Computed values

Q: What does optB88-vdW give for Ta$_{3}$SbO$_{10}$ (#25) (-1.2% uniaxial deformation along [001])?
A: The CBM effective mass is 0.61 m0.

Q: What does PET-MAD-S 1.6 (machine-learned potential) give for HfTiVN$_{3}$ (#156) (at 16 GPa)?
A: The volume per atom is 9.4 Å3/atom.

Task: estimate the PBE result for a 2D slab of SnHgTeSe (uniaxial ΔL/L$_{0}$ = +0.75% along the in-plane direction orthogonal to a shortest lattice vector) (remark: doubtful: the k-mesh, or the interpolation on it, may be too coarse).
Answer: density of electronic states g(E) within roughly 0.2 eV on either side of the Fermi level 0.369 states/eV per atom

Q: What does PBE+U give for GdNiZn2Al2 (Cmcm)?
A: The length of lattice vector a is 4.106 Å, the cell length b is 15.46 Å and the lattice constant c is 6.510 Å.

Q: What does RPBE give for rock-salt zirconium(III) nitride (+4.5% equibiaxial strain in (110))?
A: The softest optical mode frequency at q = 0 (negative if unstable) is 348.1 1/cm.

Task: estimate the PBE+D3(BJ) result for Sn2Mo2S7Se (P3m1) (+1% uniaxial strain along [11-20]).
Answer: average lateral strain -0.241 %

Q: What does PBEsol give for dirhodium trioxide (#167) (-0.8% equibiaxial strain in (0001))?
A: The CBM effective mass is 2.58 m0.

Task: estimate the PBEsol result for Cs$_{2}$AgAlCl$_{6}$ (#225).
Answer: volume per atom 25.7 Å3/atom

Task: estimate the rVV10 result for Ga2B2N3As (Pmm2) (at 4 GPa).
Answer: orientationally averaged effective hole mass (harmonic average) 1.118 m0

Q: What does LDA give for bcc cobalt metal (remark: doubtful: the cell is unstable against strain in DFT)?
A: The C11 is 209.9 GPa, the C12 is 289.9 GPa and the C44 is 166.4 GPa.

Task: estimate the PBE result for Fe$_{10}$Bi$_{4}$As (#166).
Answer: maximum local spin moment 2.610 μ_B

Q: What does LDA give for In$_{3}$GaTe$_{4}$ (#121)?
A: The volume per atom is 28.5 Å3/atom.